First-principles data

Cr-Sn compound CrSn2 in P6222
functional: HSE06
magnetic moment per atom: 1.37 μ_B/atom

nickel cobalt germanide NiCo6Ge in P-6m2, +0.75% biaxial strain in the (0001) plane
functional: HSE06
magnetic moment per atom: 1.52 μ_B/atom

La-Y-Mn-Sn compound La2YMn4Sn4 in Immm
functional: HSE06
remark: not the ground state
magnetic moment per atom: 1.54 μ_B/atom

potassium manganese fluoride KMnF3 in I4/mcm
functional: PBEsol
remark: not the ground state
magnetic moment per atom: 1.00 μ_B/atom

Sc-Cr-Ir compound Sc2CrIr9 in P4/mmm
functional: PBEsol
magnetic moment per atom: 0.01 μ_B/atom

barium vanadium oxide Ba3V2O7 in I4/mmm
functional: r²SCAN
magnetic moment per atom: 0.17 μ_B/atom

LaMnNP in P4/nmm, -1.5% biaxial strain in the (001) plane
functional: LDA
magnetic moment per atom: 0.11 μ_B/atom

L12 PuAl3
functional: mBEEF
magnetic moment per atom: 0.00 μ_B/atom